Calculated properties

With transition-state theory on ωB97M-V//r2SCAN+rVV10, we obtain for MoO2Cl2 adsorbed on a full inhibitor layer of hexamethyldisilazane (bound by SiMe3(NHSiMe3) + H* → SiC3H9* + SiC3H11N; 2.7 per nm²), less one molecule per cell, on OH-terminated amorphous Al₂O₃ (7.2 OH nm⁻²) (1.11 nm² slab cell, gas phase at 10 Pa) (remark: not checked against measurements; one patch of a glass that a learned potential made; the slab has a lower form; with estimated vibrations) a log10 θeq of the intact molecule at 400 °C, neglecting reactions of -4.3. With transition-state theory on rev-vdW-DF2//r2SCAN+rVV10, we obtain for bis(acetylacetonato)dioxomolybdenum adsorbed on a full inhibitor layer of bis(dimethylamino)dimethylsilane (bound by SiMe2(NMe2)2 → SiC6H17N2* + ½ H2; 2.0 per nm²), less one molecule per cell, on pristine Mo(110) (1.54 nm² slab cell, gas phase at 10 Pa) (remark: not checked against measurements; with estimated vibrations) a log10 θeq of the intact molecule at 250 °C, neglecting reactions of 0.0. Calculations on (dimethylamino)dimethyl(3,3,3-trifluoropropyl)silane adsorbed on OH-terminated amorphous SiO₂ (4.1 OH nm⁻²) (1.45 nm² slab cell, gas phase at 10 Pa) with transition-state theory on rev-vdW-DF2//r2SCAN+rVV10 (remark: not checked against measurements; one patch of a glass that a learned potential made; the slab has a lower form) yield a log10 θeq of the intact molecule at 250 °C, neglecting reactions of -5.3. With transition-state theory on rev-vdW-DF2//r2SCAN+rVV10, we obtain for MoCl5 adsorbed on a full inhibitor layer of pyridine (bound by pyridine → pyridine*; 2.5 per nm²), less one molecule per cell, on pristine Ru(0001) (1.57 nm² slab cell, gas phase at 10 Pa) (remark: not checked against measurements; with estimated vibrations) a log10 θeq of the intact molecule at 400 °C, neglecting reactions of 0.0. Calculations on butanoic acid adsorbed on amorphous HfO2 with 6.7 OH per nm² (1.19 nm² cell, gas at 10 Pa) with transition-state theory on HSE06-D3(BJ)//r2SCAN+rVV10 (remark: not checked against measurements; one patch of a glass that a learned potential made) yield a log10 θeq of the intact molecule at 250 °C, neglecting reactions of -0.1. With transition-state theory on rev-vdW-DF2//r2SCAN+rVV10, we obtain for tetrakis(ethylmethylamido)hafnium adsorbed on a full inhibitor layer of acetylacetone (enol) (bound by Hacac + NH2* → C5H7O2* + NH3; 3.4 per nm²), less one molecule per cell, on amorphous Si₃N₄ with 4.3×10¹⁴ cm⁻² NH₂ and 4.3×10¹⁴ cm⁻² NH (1.16 nm² slab cell, gas phase at 10 Pa) (remark: not checked against measurements; crowded by its periodic images; one patch of a glass that a learned potential made; the slab has a lower form; with estimated vibrations) a log10 θeq of the intact molecule at 250 °C, neglecting reactions of -8.7. Calculations on TiCl4 adsorbed on bare W(110) (1.13 nm² cell, gas at 10 Pa) with transition-state theory on r2SCAN+rVV10 yield a log10 θeq of the intact molecule at 250 °C, neglecting reactions of 0.0. Calculations on tetrakis(dimethylamido)hafnium adsorbed on a full inhibitor layer of ethanol (bound by EtOH → C2H5O* + ½ H2; 6.7 per nm²), less one molecule per cell, on bare (100) face of TiN (1.78 nm² slab cell, gas phase at 10 Pa) with transition-state theory on rev-vdW-DF2//r2SCAN+rVV10 (remark: not checked against measurements; with estimated vibrations) yield a log10 θeq of the intact molecule at 250 °C, neglecting reactions of -10.5. With transition-state theory on HSE06-D3(BJ)//r2SCAN+rVV10, we obtain for BCl3 adsorbed on Si(100) (2×1) reconstructed surface with every dimer atom capped by one H (1.18 nm² slab cell, gas phase at 10 Pa) (remark: not checked against measurements) a log10 θeq of the intact molecule at 250 °C, neglecting reactions of -8.6. Calculations on Si2Cl6 adsorbed on pristine Cu(111) (0.88 nm² slab cell, gas phase at 10 Pa) with transition-state theory on optB88-vdW//r2SCAN+rVV10 (remark: not checked against measurements; a lower, reacted state exists) yield a log10 θeq of the intact molecule at 250 °C, neglecting reactions of -7.3.